wurtzite GaN (#186), As_Ga, charge +1, spin 1/2, about C3v symmetry, nucleus: Ga with 4 N at 1.93 to 2.01 Å, 3.86 Å from the atom with the most spin, mean of 6 alike by r2SCAN on HSE06 geometries (remark: this charge is never the stable one; the isotropic part lacks core polarization; in a test radical the isotropic part was over 25% off the all-electron value) -> isotropic hyperfine parameter a(⁶⁹Ga) -9.51 MHz, Ga-69 dipolar hyperfine constant A_dip (A∥ = A_iso + 2A_dip) 0.45 MHz